At the r²SCAN level, InPd2Tm2 in P4/mbm (remark: 4f moments left out) shows a net magnetization of 0.0 μ_B/atom.

At the r²SCAN level, Lu2MnSe4 spinel shows a formation energy from the elements of -1.8 eV per atom.

According to r2SCAN+rVV10, the ClHoO3Te (010) surface in Pnma (remark: 4f levels left out) has a VBM depth below vacuum of 7.3 eV.

According to HSE06, CsLi2Sb in Fm-3m has a theoretical Eg^dir of 1.73 eV.